Calculated properties

When Mn2Pd2Pt (space group Immm) is calculated with DFT-r2SCAN, the mean Mn Bader volume is 10.7 Å3, the mean Pd Bader volume is 16.6 Å3 and the mean Pt Bader volume is 19.7 Å3.
We ran DFT-r2SCAN on LaPdPtSi (space group P4/nmm, No. 129) and found that its mean La Bader volume is 20.5 Å3, its mean Pd Bader volume is 19.2 Å3, its mean Pt Bader volume is 28.9 Å3 and its mean Si Bader volume is 13.4 Å3.
When RaWO4 (space group I4_1/a, No. 88) is calculated with DFT-r2SCAN, the mean Ra Bader volume is 27.8 Å3, the mean W Bader volume is 11.2 Å3 and the mean O Bader volume is 17.2 Å3.
When Co3PdGa4 (space group Pmmm) is calculated with DFT-r2SCAN, the mean Co Bader volume is 12.3 Å3, the mean Pd Bader volume is 15.9 Å3 and the mean Ga Bader volume is 11.8 Å3.
When RbNiCoCl6 (space group P312) is calculated with r2SCAN+U+rVV10, the mean Rb Bader volume is 28.2 Å3, the mean Ni Bader volume is 10.0 Å3, the mean Co Bader volume is 8.7 Å3 and the mean Cl Bader volume is 27.7 Å3.
When La3Pt2B2N3 (space group I4/mmm, No. 139) is calculated with DFT-r2SCAN, the mean La Bader volume is 19.7 Å3, the mean Pt Bader volume is 18.1 Å3, the mean B Bader volume is 5.2 Å3 and the mean N Bader volume is 15.9 Å3.
When Rh2Pt5 (space group C2/m, No. 12) is calculated with DFT-r2SCAN, the mean Rh Bader volume is 13.5 Å3 and the mean Pt Bader volume is 15.6 Å3.
We ran DFT-r2SCAN on ScTa4Ru5 (space group P4/mmm, No. 123) and found that its mean Sc Bader volume is 9.9 Å3, its mean Ta Bader volume is 13.5 Å3 and its mean Ru Bader volume is 19.0 Å3.
When Sr4SbI5 (space group C2/m) is calculated with r2SCAN+rVV10, the mean Sr Bader volume is 21.0 Å3, the mean Sb Bader volume is 56.2 Å3 and the mean I Bader volume is 57.1 Å3.
We ran DFT-r2SCAN on LaNi2Pt3 (space group P6/mmm, No. 191) and found that its mean La Bader volume is 19.9 Å3, its mean Ni Bader volume is 11.7 Å3 and its mean Pt Bader volume is 19.2 Å3.
When SrMg2InSn2 (space group P-3m1, No. 164) is calculated with DFT-r2SCAN, the mean Sr Bader volume is 21.8 Å3, the mean Mg Bader volume is 8.2 Å3, the mean In Bader volume is 30.4 Å3 and the mean Sn Bader volume is 48.0 Å3.
We ran DFT-r2SCAN on Ca3Cu3Ga8 (space group C2/m, No. 12) and found that its mean Ca Bader volume is 13.3 Å3, its mean Cu Bader volume is 17.5 Å3 and its mean Ga Bader volume is 19.8 Å3.